Calculated properties

r²SCAN run on amorphous InGaZnO4 of low density (5.24 g/cm³), Zn atom (bonded to 3 O; to 4 O without the defect; 1.85 Å from the defect) at an O vacancy (charge 0; the missing O was bonded to 2 In and 2 Zn; nearest metals In at 1.7 Å, Zn at 1.9 Å, In at 2.1 Å, Zn at 2.1 Å and Ga at 3.4 Å) (remark: not checked against measurements; a learned potential made the glass; with the core hole its sign may differ) finished: Zn 1s XPS binding energy shift (initial-state approximation) referenced to the mean of all Zn sites in the defect-free film = 0.87 eV, initial-state contribution to the Zn 1s binding energy shift, referenced to the same atom with no defect present = 0.72 eV